Calculated properties

Crystal	Space group	System	Theory	Remark	Result
orthorhombic In₂GaAlAs₄	Pmm2, no. 25	-	DFT-PBEsol	doubtful: the gap is so narrow that the bands may be inverted	hole conductivity effective mass (directional harmonic mean) 0.052 m_0
rhombohedral Fe₃GaO₆	R3, no. 146	-	DFT-PBEsol	-	hole conductivity effective mass (directional harmonic mean) 1.744 m_0; maximum local spin moment 3.984 μB
Zn3O2S	Imm2	at 3 GPa	DFT-PBEsol	doubtful	hole conductivity effective mass (directional harmonic mean) 0.272 m_0
orthorhombic Y₂ZrO₅	Pnma, no. 62	uniaxial [001] strain of +2%	DFT-PBEsol	doubtful	hole conductivity effective mass (directional harmonic mean) 4.517 m_0
rhombohedral Li₂TaNbO₆	R3̄, no. 148	+1% strain along the [112̄0] axis, no transverse cell relaxation	DFT-PBEsol	doubtful	hole conductivity effective mass (directional harmonic mean) 1.702 m_0
Bi₂Sb₄Te₉	-	nanosheet, strained +1% along both in-plane axes	DFT-PBE	-	hole conductivity effective mass (directional harmonic mean) 1.174 m_0; E(ε) − E(0) 1.415 meV per atom; average in-plane stress σ2D (+ tensile, − compressive) 0.679 N/m
GaScN2	P3m1	-	DFT-PBE	-	hole conductivity effective mass (directional harmonic mean) 2.503 m_0
trigonal Y₂CdSe₄	P3m1, no. 156	-	DFT-PBEsol	-	hole conductivity effective mass (directional harmonic mean) 1.562 m_0
trigonal GaAlP₂	P3m1, no. 156	+1.2% isotropic strain within the (112̄0) plane	DFT (LDA)	-	hole conductivity effective mass (directional harmonic mean) 0.295 m_0; E(ε) − E(0) 3.364 meV per atom; mean in-plane normal stress in the tension-positive convention 2.233 GPa
monoclinic hafnium titanate	Pc, no. 7	+1.5% strain along the [001] axis, no transverse cell relaxation	DFT-PBEsol	-	hole conductivity effective mass (directional harmonic mean) 1.133 m_0; E(ε) − E(0) 2.657 meV per atom; applied uniaxial stress (σ > 0 for tension) 5.844 GPa
SnSSe	-	nanosheet	DFT-PBE	-	hole conductivity effective mass (directional harmonic mean) 0.363 m_0
monoclinic Sn₃Ge₃N₈	Pm, no. 6	-1.5% isotropic strain within the (001) plane	DFT-PBEsol	doubtful	hole conductivity effective mass (directional harmonic mean) 1.839 m_0